| Crystal | Symmetry | Case | Method | Result |
|---|---|---|---|---|
| Zr3SnC2Sb | P21/m, No. 11 | - | DFT (r2SCAN) | density 6.98 g/cm³; cohesive energy 6.20 eV/atom; states at Fermi level 0.302 per eV per atom |
| Sc3Ag2Zn2 | Immm, No. 71 | (114)-oriented surface | DFT (r2SCAN) | work function 3.47 eV |